intermetallic Zr3Rh2In3 (space group P-62m, #189) / DFT (r2SCAN) / volume 20.0 A^3/atom
intermetallic MgNbRhZn (space group F-43m, #216) / DFT (r2SCAN) / E_form -0.32 eV atom⁻¹
Gd2SiBr2 (space group P-3m1) / r2SCAN+rVV10 / electron band mass 0.35 m_0
Ge3Ir2Te3 (space group R-3) / r2SCAN shifted to the HSE06 gap / long-wavelength refractive index 3.85 / ε_inf 14.8 / 589 nm refractive index 4.71 / optical birefringence (λ → ∞) 0.001 / birefringence at 589 nm 0.004 / photon energy at which the direct absorption coefficient reaches 1 μm⁻¹ 1.34 eV
FeNi5 (space group Amm2) / DFT (r2SCAN) / product of resistivity and electron mean free path along the least favourable axis 10.6 ×10⁻¹⁶ Ω m² / degree of spin polarization of the current 63 %
Ti2MoSn (space group P4/mmm) / DFT (r2SCAN) / elastic stiffness constant C11 220 GPa / elastic stiffness constant C12 123 GPa / elastic stiffness constant C13 107 GPa / elastic stiffness constant C33 226 GPa / elastic stiffness constant C44 74.2 GPa / elastic stiffness constant C66 60.7 GPa
intermetallic Y2PdAu (space group P2_1/m, #11) / DFT (r2SCAN) / width of the photon-energy range with hyperbolic dispersion 0.00 eV / absorptive part ε_2 of the interband dielectric function averaged from 800 to 2500 nm 37
intermetallic SrGaSn (space group P3m1, #156) / DFT (r2SCAN) / Fermi-level density of states 0.37 per eV per atom
diamminemagnesium chloride (Mg(NH3)2Cl2) (space group Imma, #74) / r2SCAN+rVV10 / E_form -0.97 eV atom⁻¹ [measured: Mg(NH3)2Cl2 (Cmmm): formation enthalpy = -895.3 kJ/mol (single crystal)]
C14H17N3O4S (space group P-1, #2) / hybrid DFT (HSE06) / theoretical E_g (direct) 2.89 eV / theoretical energy gap including spin-orbit interaction 2.82 eV
Ca3Zn4Ga4 (space group Immm) / DFT (r2SCAN) / Ca 3d partial density of states at the Fermi level per eV per Ca atom 0.41 / Zn 3d partial density of states at the Fermi level per eV per Zn atom 0.012 / Ga 4s partial density of states at the Fermi level per eV per Ga atom 0.026 / Ga 4p partial density of states at the Fermi level per eV per Ga atom 0.58
KHCl2 (space group I4/mcm, #140) / r2SCAN+rVV10 / incompressibility 19 GPa
Rb3Ta2AsS11 (space group Cc, #9) / r2SCAN+rVV10 / hole effective mass along [10−1] 2.8 m_0 / hole mass 23° off [101] 21 m_0
Sr2InSn2 (space group C2/m) / DFT (r2SCAN) / incompressibility 37 GPa
Nb5AlAs2 (niobium aluminum arsenide) (space group I4/mcm, #140) / DFT (r2SCAN) / mean atoms-in-molecules (AIM) charge on Nb 0.59 e / mean atoms-in-molecules (AIM) charge on Al -0.22 e / mean atoms-in-molecules (AIM) charge on As -1.36 e
intermetallic PdAu (space group Pm-3m, #221) / DFT (r2SCAN) / E_form -0.09 eV atom⁻¹
Ca2SiO4 (space group C2/c) / DFT (r2SCAN) / electron band mass 0.53 m_0
SrYAgF6 (strontium yttrium silver fluoride) (space group P-31c, #163) / DFT (r2SCAN) / shear modulus μ 14.2 GPa / Young's modulus 39.2 GPa / Poisson's ratio ν 0.38 / density 4.17 g/cc / bulk modulus B 48.8 GPa / universal anisotropy index (5G_V/G_R + K_V/K_R − 6) 2.4
intermetallic La2MgFe2 (space group Cmmm, #65) / DFT (r2SCAN) / reflectance at 450 nm 53 % / reflectance at 550 nm 56 % / reflectance at 633 nm 57 % / reflectance at 650 nm 58 %
RbAs4F13 (space group I-4, #82) / r2SCAN shifted to the HSE06 gap / long-wavelength refractive index 1.54 / ε_inf 2.38 / 589 nm refractive index 1.56 / optical birefringence (λ → ∞) 0.032 / birefringence at 589 nm 0.034 / ν_d 51
K2Sb2Se3S (space group P1, #1) / r2SCAN+rVV10 / density of states effective mass for electrons 1.2 m_0 / effective density of states in the conduction band at 300 K 3.2e+19 cm^-3 / CB1–CB2 separation 0.05 eV / hole mass 0.99 m_0 / hole DOS effective mass 1.0 m_0 / valence band effective density of states N_v at 300 K 2.6e+19 cm^-3
LiGa(PO4)F (space group P-1) / r2SCAN shifted to the HSE06 gap / long-wavelength refractive index 1.61 / ε_inf 2.59 / 589 nm refractive index 1.62 / optical birefringence (λ → ∞) 0.026 / birefringence at 589 nm 0.027 / ν_d 83
Ba2CrNpO6 (barium chromium neptunium oxide) (space group Fm-3m, #225) / r2SCAN+U / Cr–O nearest-neighbor distance 2.02 Å / Np–O nearest-neighbor distance 2.14 Å / Ba–O nearest-neighbor distance 2.94 Å
CoMnCrO4 (space group Imma) / r2SCAN+U / n(Co 3d) per atom summed over filled states 7.1 / centroid of the occupied Co 3d PDOS (E_VBM = 0) -2.68 eV / n(Mn 3d) per atom summed over filled states 5.2 / centroid of the occupied Mn 3d PDOS (E_VBM = 0) -2.30 eV / n(Cr 3d) per atom summed over filled states 4.1 / centroid of the occupied Cr 3d PDOS (E_VBM = 0) -2.22 eV
Ra2MgRuO6 (radium magnesium ruthenium oxide) (space group Fm-3m, #225) / DFT (r2SCAN) / mean atoms-in-molecules (AIM) charge on Ra 1.64 e / mean atoms-in-molecules (AIM) charge on Mg 1.77 e / mean atoms-in-molecules (AIM) charge on Ru 2.18 e / mean atoms-in-molecules (AIM) charge on O -1.20 e
Sr6BiAl(BO3)6 (space group R-3, #148) / DFT (r2SCAN) / incompressibility 89 GPa
BaSr2(PO4)2 (space group R-3m, #166) / DFT (r2SCAN) / bulk/shear modulus ratio 2.04 / longitudinal sound velocity 5.59 km/s / shear wave velocity 3.04 km/s / Debye velocity 3.39 km/s / Θ_D 426 K / minimum lattice thermal conductivity κ_min 1.2 W/m-K
TlTiF4 (thallium titanium fluoride) (space group C2/c, #15) / r2SCAN+U / electron effective mass along a direction 24° from [10−1] 5.9 m_0 / effective electron mass in the b direction 7.7 m_0 / electron effective mass along a direction 22° from [101] 13 m_0
Tl2PbBr2F2 (space group I4/mmm, #139) / r2SCAN+rVV10 / ab-plane effective electron mass 0.86 m_0 / effective mass of electrons along the crystallographic c axis 0.38 m_0
C8H14ClN3O4 (space group P-1) / r2SCAN+rVV10 / energy above the convex hull 235 meV atom⁻¹ / atomisation energy per atom 4.44 eV atom⁻¹ / density 1.54 g/cc
C20H13IO2S (space group P-1, #2) / r2SCAN+rVV10 / mean Bader atomic volume of carbon 11.1 Å³ / mean Bader atomic volume of hydrogen 6.4 Å³ / mean Bader atomic volume of oxygen 15.5 Å³ / mean Bader atomic volume of sulfur 16.4 Å³ / mean Bader atomic volume of iodine 41.9 Å³
Zn2NpO2(PO4)2 (space group C2/m) / r2SCAN+U / energy above the convex hull 0.0 meV atom⁻¹ / density 5.14 g/cc